First-principles data

Calculations on a single H atom inserted into amorphous Ta₄N (averaged over structural models) with r²SCAN (remark: not checked against measurements; a learned potential made the glass) yield a quantum zero-point correction to the solution energy at the preferred site from molecular H₂ gas of 0.07 eV, a quantum zero-point correction to the permeation activation energy from molecular H₂ gas of 0.05 eV and a ZPE correction to E_D of -0.01 eV.